Task: estimate the HSE06 result for a carbon substitutional on oxygen adjacent to a niobium substitutional on zirconium in monoclinic ZrO₂ (P2₁/c) (charge -2, spin 1/2, on the O site with 4 Zr at a mean 2.21 Å, about C1 symmetry, nucleus: O with 3 Zr at 2.13 to 2.17 Å and 1 Nb at 2.33 Å, 2.33 Å from the atom with the most spin).
Answer: isotropic ¹⁷O hyperfine coupling a -3.04 MHz, axial ¹⁷O hyperfine coupling b (A∥ = a + 2b) -1.96 MHz, quadrupole coupling eQVzz/h of ¹⁷O -0.75 MHz, field-gradient asymmetry η 0.60, net spin on the atom (in its Voronoi cell) 0.015 electrons and net p spin on the atom (in its PAW sphere) 0.002 electrons

Task: estimate the PBEsol on HSE06 geometries result for a silicon substitutional on hafnium adjacent to a tungsten substitutional on hafnium in baddeleyite-type HfO₂ (charge -2, spin 1, about C1 symmetry, nucleus: O with 1 Si at 1.70 Å and 2 Hf at 2.13 to 2.15 Å, 4.6 Å from the atom with the most spin) (remark: may be spin-contaminated).
Answer: isotropic ¹⁷O hyperfine coupling a 14.5 MHz, axial ¹⁷O hyperfine coupling b (A∥ = a + 2b) 3.60 MHz, quadrupole coupling eQVzz/h of ¹⁷O 2.41 MHz and net spin on the atom (in its Voronoi cell) -0.044 electrons

Task: estimate the HSE06 result for a gallium substitutional on silicon adjacent to a phosphorus substitutional on silicon in quartz (SiO₂) (P3₂21) (charge +1, spin 1/2, about C1 symmetry, nucleus: O with 2 Si at 1.60 to 1.64 Å, 2.51 Å from the atom with the most spin) (remark: HSE06, which gave the structure, may spread the hole too far).
Answer: isotropic ¹⁷O hyperfine coupling a -15.4 MHz, axial ¹⁷O hyperfine coupling b (A∥ = a + 2b) -14.5 MHz, quadrupole coupling eQVzz/h of ¹⁷O -4.84 MHz, field-gradient asymmetry η 0.37, net spin on the atom (in its Voronoi cell) 0.079 electrons and net s spin on the atom (in its PAW sphere) 0.003 electrons

Task: estimate the r2SCAN on HSE06 geometries result for a fluorine substitutional on oxygen adjacent to a zinc substitutional on aluminum in corundum (Al₂O₃) (charge -1, spin 1/2, about C1 symmetry, nucleus: O with 4 Al at 1.86 to 1.98 Å, 3.17 Å from the atom with the most spin) (remark: this charge is never the stable one; in a test radical the isotropic part was over 25% off the all-electron value).
Answer: isotropic ¹⁷O hyperfine coupling a -98.7 MHz and axial ¹⁷O hyperfine coupling b (A∥ = a + 2b) -5.93 MHz

Q: What does DD-PBE0 on HSE06 geometries give for an antimony substitutional on hafnium in ordered Hf₀.₅Zr₀.₅O₂ (Pc) (polar orthorhombic phase, Hf and Zr in alternate (001) planes, charge 0, spin 1/2, about C1 symmetry, nucleus: O with 2 Zr at 2.11 to 2.23 Å, 1 Hf at 2.19 Å and 1 Sb at 2.33 Å, 2.33 Å from the atom with the most spin) (remark: this charge is never the stable one)?
A: The isotropic ¹⁷O hyperfine coupling a is -50.2 MHz, the axial ¹⁷O hyperfine coupling b (A∥ = a + 2b) is -14.5 MHz, the quadrupole coupling eQVzz/h of ¹⁷O is -2.20 MHz and the net spin on the atom (in its Voronoi cell) is 0.098 electrons.

Q: What does PBEsol on HSE06 geometries give for Al on Ga's site next to Zn on Ga's site in β-Ga2O3 (C2/m) (charge 0, spin 1/2, on the Ga site with 4 O at a mean 1.84 Å and the Ga site with 6 O at a mean 2.00 Å, about C1 symmetry, nucleus: O with 1 Ga at 1.91 Å, 1 Al at 1.96 Å and 1 Zn at 2.03 Å, with the most spin)?
A: The isotropic ¹⁷O hyperfine coupling a is -29.6 MHz, the axial ¹⁷O hyperfine coupling b (A∥ = a + 2b) is -75.3 MHz, the quadrupole coupling eQVzz/h of ¹⁷O is -4.60 MHz and the net spin on the atom (in its Voronoi cell) is 0.489 electrons.

Task: estimate the HSE06 result for a nitrogen substitutional on oxygen adjacent to a nitrogen substitutional on oxygen in bixbyite Y₂O₃ (charge +3, spin 1/2, about C1 symmetry, nucleus: O with 4 Y at 2.15 to 2.39 Å, 4.01 Å from the atom with the most spin).
Answer: isotropic ¹⁷O hyperfine coupling a -0.84 MHz, axial ¹⁷O hyperfine coupling b (A∥ = a + 2b) -1.50 MHz, quadrupole coupling eQVzz/h of ¹⁷O -1.36 MHz, field-gradient asymmetry η 0.75, net spin on the atom (in its Voronoi cell) 0.011 electrons and net p spin on the atom (in its PAW sphere) 0.007 electrons